DFT results

Calculations on NiC6N2H4Br2 in Pmc21 with r2SCAN+rVV10 yield a ⟨V_Bader⟩(Ni) of 10.2 Å³, a ⟨V_Bader⟩(C) of 10.6 Å³, a ⟨V_Bader⟩(N) of 15.4 Å³, a ⟨V_Bader⟩(H) of 5.8 Å³ and a ⟨V_Bader⟩(Br) of 35.0 Å³.

Calculations on AgAu in Pmma with r²SCAN yield a ⟨V_Bader⟩(Ag) of 15.8 Å³ and a ⟨V_Bader⟩(Au) of 19.1 Å³.

With r²SCAN, we obtain for Pt2Zn3In2 in P63/mmc a ⟨V_Bader⟩(Pt) of 23.6 Å³, a ⟨V_Bader⟩(Zn) of 13.8 Å³ and a ⟨V_Bader⟩(In) of 19.0 Å³.

Calculations on LiNi2TeO6 in R3 with r2SCAN+U yield a ⟨V_Bader⟩(Li) of 3.1 Å³, a ⟨V_Bader⟩(Ni) of 8.3 Å³, a ⟨V_Bader⟩(Te) of 8.6 Å³ and a ⟨V_Bader⟩(O) of 12.3 Å³.

With r²SCAN, we obtain for Mn3FeRh2As3 in Amm2 a ⟨V_Bader⟩(Mn) of 11.4 Å³, a ⟨V_Bader⟩(Fe) of 12.0 Å³, a ⟨V_Bader⟩(Rh) of 16.9 Å³ and a ⟨V_Bader⟩(As) of 17.8 Å³.

Calculations on Mg2MoPd9 in P4/mmm with r²SCAN yield a ⟨V_Bader⟩(Mg) of 5.4 Å³, a ⟨V_Bader⟩(Mo) of 13.2 Å³ and a ⟨V_Bader⟩(Pd) of 17.4 Å³.

With r²SCAN, we obtain for Hf2NbMn in P4/mmm a ⟨V_Bader⟩(Hf) of 17.6 Å³, a ⟨V_Bader⟩(Nb) of 21.8 Å³ and a ⟨V_Bader⟩(Mn) of 19.4 Å³.

Calculations on Ba2Pd4InGe in P-3m1 with r²SCAN yield a ⟨V_Bader⟩(Ba) of 28.9 Å³, a ⟨V_Bader⟩(Pd) of 23.6 Å³, a ⟨V_Bader⟩(In) of 23.0 Å³ and a ⟨V_Bader⟩(Ge) of 23.4 Å³.